Calculated properties

Q: What does r2SCAN+rVV10 give for the (10$\bar{1}$0) NaCaBr$_{3}$ surface (space group R$\bar{3}$, rhombohedral) (atoms: as cut)?
A: The depth of the valence band maximum below the vacuum level in semilocal DFT is 5.87 eV and the semilocal EA is 0.55 eV.

Task: estimate the r2SCAN+rVV10 result for the (001) HeBa$_{3}$In$_{2}$O$_{6}$ surface (space group I4/mmm, tetragonal).
Answer: depth of the valence band maximum below the vacuum level in semilocal DFT 4.44 eV and semilocal EA 1.96 eV

Task: estimate the r2SCAN+rVV10 result for the (101) surface of CaB2C2 (space group I4/mcm).
Answer: depth of the valence band maximum below the vacuum level in semilocal DFT 4.45 eV and semilocal EA 3.84 eV

Q: What does r2SCAN+rVV10 give for the (010) CaFe2O4-type SrY$_{2}$O$_{4}$ surface?
A: The depth of the valence band maximum below the vacuum level in semilocal DFT is 4.59 eV and the semilocal EA is 0.34 eV.

Q: What does r2SCAN meta-GGA give for the (001) surface of Ba4Bi2O (space group I4/mmm) (remark: the crystal distorts in a learned potential)?
A: The depth of the valence band maximum below the vacuum level in semilocal DFT is 3.52 eV and the semilocal EA is 2.63 eV.

Q: What does r2SCAN+rVV10 give for the (11$\bar{1}$) Pb$_{3}$TiO$_{6}$ surface (space group C2/m, monoclinic)?
A: The depth of the valence band maximum below the vacuum level in semilocal DFT is 5.44 eV and the semilocal EA is 4.19 eV.

Task: estimate the r2SCAN meta-GGA result for the (100) Ba$_{3}$Er$_{2}$O$_{5}$I$_{2}$ surface (space group I4/mmm, tetragonal) (atoms: as cut) (remark: 4f levels left out).
Answer: depth of the valence band maximum below the vacuum level in semilocal DFT 4.81 eV and semilocal EA 0.52 eV

Q: What does r2SCAN+rVV10 give for the (101) RbInTe surface (space group Pnma, orthorhombic)?
A: The depth of the valence band maximum below the vacuum level in semilocal DFT is 3.10 eV and the semilocal EA is 2.19 eV.

Task: estimate the r2SCAN+D3 result for the (001) Sm$_{2}$O$_{2}$Te surface (space group I4/mmm, tetragonal) (remark: 4f levels left out).
Answer: depth of the valence band maximum below the vacuum level in semilocal DFT 6.24 eV and semilocal EA 4.41 eV

Q: What does r2SCAN+rVV10 give for the (110) CaYAlO$_{4}$ surface (space group I4mm, tetragonal)?
A: The depth of the valence band maximum below the vacuum level in semilocal DFT is 6.63 eV and the semilocal EA is 2.59 eV.

Task: estimate the r2SCAN+rVV10 result for the (010) CdAlSbTe surface (space group Pmn2$_{1}$, orthorhombic) (against: Si).
Answer: depth of the valence band maximum below the vacuum level in semilocal DFT 5.02 eV and semilocal EA 3.48 eV

Q: What does r2SCAN+rVV10 give for the (11$\bar{2}$0) Ca$_{2}$Pt$_{3}$O$_{8}$ surface (space group R$\bar{3}$m, rhombohedral) (atoms: as cut)?
A: The depth of the valence band maximum below the vacuum level in semilocal DFT is 5.67 eV and the semilocal EA is 4.25 eV.

Task: estimate the r2SCAN meta-GGA result for the (11-20) surface of ZnHfO3 (space group R-3c).
Answer: depth of the valence band maximum below the vacuum level in semilocal DFT 7.44 eV and semilocal EA 3.32 eV

Q: What does r2SCAN+rVV10 give for the (100) ordered Mg$_{0.5}$Zn$_{0.5}$S surface (space group P$\bar{4}$m2, tetragonal) (atoms: as cut) (remark: from the mean of two faces 1.0 eV apart)?
A: The depth of the valence band maximum below the vacuum level in semilocal DFT is 5.63 eV and the semilocal EA is 2.41 eV.

Task: estimate the r2SCAN+rVV10 result for the (01$\bar{1}$2) ScAlCO surface (space group R$\bar{3}$m, rhombohedral).
Answer: depth of the valence band maximum below the vacuum level in semilocal DFT 3.37 eV and semilocal EA 2.76 eV

Q: What does r2SCAN+rVV10 give for the (010) BiS$_{2}$ surface (space group C2/m, monoclinic)?
A: The depth of the valence band maximum below the vacuum level in semilocal DFT is 5.35 eV and the semilocal EA is 4.08 eV.